When HfNbCN (P3m1) (on the lattice of HfZrCN) is calculated with PBE, the mean density of states in a window of roughly ±0.2 eV centred on EF is 0.179 states/eV per atom, the ⟨vF⟩ is 4.347 10⁵ m/s, the Drude ħω_p (rms average over x, y and z) is 2.939 eV, the intraband plasma energy for polarisation parallel to the basal plane is 2.427 eV, the unscreened plasma frequency along c is 3.759 eV and the direction-averaged resistivity scaling figure of merit (ρ0λ) is 30.07 10⁻¹⁶ Ω m².